DFT results

crystal	symmetry	case	theory	remark	result
monoclinic HfO2	P21/c	Mg on Hf's site next to N on O's site, charge +2, spin 1/2, on the O site with 3 Hf at a mean 2.08 Å, about C1 symmetry, nucleus: Hf with 7 O at 2.07 to 2.26 Å, 3.31 Å from the atom with the most spin	DFT-HSE06	-	net unpaired spin inside the atomic Voronoi polyhedron 0.009 electrons; Ns↑ − Ns↓ in the atom's PAW sphere 0.001 electrons; p-projected spin magnetization within the atom's PAW sphere 0.001 electrons; Nd↑ − Nd↓ in the atom's PAW sphere 0.006 electrons
beta-SiC	-	F atom occupying a C lattice site (FC), 3C polytype, charge +2, spin 1/2, about C3v symmetry, nucleus: F with 1 Si at 1.82 Å, part of the defect, 2.35 Å from the atom with the most spin	r2SCAN on HSE06 geometries	probably depends on the cell's size	net unpaired spin inside the atomic Voronoi polyhedron 0.046 electrons
diamond cubic Si	Fd-3m	vacancy of Si next to interstitial O, charge +1, spin 1/2, about C2v symmetry, nucleus: Si with 4 Si at 2.33 to 2.38 Å, 2.33 Å from the atom with the most spin, mean of 2 alike	DFT-HSE06	-	net unpaired spin inside the atomic Voronoi polyhedron 0.002 electrons; Ns↑ − Ns↓ in the atom's PAW sphere -0.001 electrons; p-projected spin magnetization within the atom's PAW sphere -0.006 electrons; Nd↑ − Nd↓ in the atom's PAW sphere 0.003 electrons
beta-Si₃N₄	-	complex of a C atom occupying a N lattice site and a Ge atom occupying a Si lattice site (CN–GeSi), charge 0, spin 1/2, on the N site with 3 Si at a mean 1.73 Å, about Cs symmetry, nucleus: Si with 3 N at 1.73 Å and 1 C at 1.80 Å, 1.8 Å from the atom with the most spin, mean of 2 alike	PBEsol on HSE06 geometries	-	net unpaired spin inside the atomic Voronoi polyhedron 0.020 electrons
HfSiO₄	I4₁/amd	Hf vacancy defect (VHf), charge -1, spin 1/2, about C1 symmetry, nucleus: Si with 4 O at 1.61 to 1.69 Å, 1.69 Å from the atom with the most spin	DFT-HSE06	this charge is never the stable one	net unpaired spin inside the atomic Voronoi polyhedron -0.004 electrons; Ns↑ − Ns↓ in the atom's PAW sphere -0.004 electrons; p-projected spin magnetization within the atom's PAW sphere -0.009 electrons; Nd↑ − Nd↓ in the atom's PAW sphere 0.003 electrons
wurtzite ZnO	P6₃mc	Sn atom occupying a Zn lattice site (SnZn), charge +1, spin 1/2, about C3v symmetry, nucleus: Sn with 4 O at 2.01 to 2.02 Å, part of the defect and with the most spin	DFT-HSE06	probably depends on the cell's size	net unpaired spin inside the atomic Voronoi polyhedron 0.174 electrons; Ns↑ − Ns↓ in the atom's PAW sphere 0.179 electrons; p-projected spin magnetization within the atom's PAW sphere -0.011 electrons; Nd↑ − Nd↓ in the atom's PAW sphere -0.002 electrons; f-orbital spin population in the atom's PAW sphere 0.023 electrons
alpha-quartz SiO2	P3221	As on Si's site next to B on Si's site, charge -1, spin 1/2, about C1 symmetry, nucleus: Si with 4 O at 1.60 to 1.63 Å, 3.19 Å from the atom with the most spin	PBEsol on HSE06 geometries	this charge is never the stable one	net unpaired spin inside the atomic Voronoi polyhedron 0.009 electrons
sinoite (Si₂N₂O)	-	complex of a C atom occupying a N lattice site and an O vacancy defect (CN–VO), charge +2, spin 1/2, about C1 symmetry, nucleus: Si with 1 O at 1.61 Å, 2 N at 1.70 to 1.75 Å and 1 C at 1.80 Å, 1.8 Å from the atom with the most spin	DFT-HSE06	-	net unpaired spin inside the atomic Voronoi polyhedron 0.016 electrons; Ns↑ − Ns↓ in the atom's PAW sphere -0.004 electrons; p-projected spin magnetization within the atom's PAW sphere -0.005 electrons; Nd↑ − Nd↓ in the atom's PAW sphere 0.008 electrons
A-type La₂O₃	-	F atom occupying an O lattice site (FO), charge 0, spin 1/2, on the O site with 6 La at a mean 2.73 Å, about C3v symmetry, nucleus: La with 7 O at 2.33 to 2.75 Å, 3.86 Å from the atom with the most spin, mean of 3 alike	DFT-HSE06	this charge is never the stable one; the defect's images may have set the spin's place	net unpaired spin inside the atomic Voronoi polyhedron 0.006 electrons; Nd↑ − Nd↓ in the atom's PAW sphere 0.003 electrons; f-orbital spin population in the atom's PAW sphere 0.002 electrons
zinc-blende SiGe	F-43m	interstitial C, an ordered alloy, charge -1, spin 1/2, about Cs symmetry, nucleus: Si with 1 C at 1.78 Å and 3 Ge at 2.37 to 2.51 Å, 2.79 Å from the atom with the most spin	r2SCAN on HSE06 geometries	-	net unpaired spin inside the atomic Voronoi polyhedron 0.013 electrons